Computed values

When the reaction Ru(EtCp)(dmpd)* → Ru(CH3C(CH)CHC(CH2)CH3)(EtCp)* + H* on Ru(0001) precovered with 5.0 O per nm² (1.59 nm² cell, dmpd: 2,4-dimethylpentadienyl) is calculated with rev-vdW-DF2 (remark: this method missed its lab check on clean surfaces' barriers), the barrier height from the adsorbed reactant to the transition state is 0.60 eV and the ΔΔE_TS (covered − clean, each vs. gas phase) is 0.16 eV.
When the surface reaction NH<sub>2</sub>N(ads) → NH<sub>2</sub>(ads) + N(ads) on TiN(100) with mixed N/Ti termination is calculated with RPBE//rev-vdW-DF2, the barrier height from the adsorbed reactant to the transition state is 1.18 eV.
When the reaction MoCp(CO)2(NO)* → Mo(cyclo[CCHCHCHCH])(CO)2(NO)* + H* on Mo(110) precovered with 1.7 (Cp) per nm² (1.75 nm² cell) is calculated with optB88-vdW//rev-vdW-DF2 (remark: the same calculation in rev-vdW-DF2 missed its lab check on clean surfaces' barriers; an adsorbed state may be short-lived; it may split as it lands; the barrier may be too high, as the path starts above the reactants' lowest state), the barrier height from the adsorbed reactant to the transition state is 2.41 eV.
We ran r2SCAN+rVV10//rev-vdW-DF2 on dissociation of adsorbed H<sub>2</sub>O<sub>2</sub> into 2 adsorbed OH on Ir(111) (remark: the same calculation in rev-vdW-DF2 missed its lab check) and found that its barrier height from the adsorbed reactant to the transition state is 0.11 eV and its transition-state energy relative to the gas-phase reactant is -0.73 eV.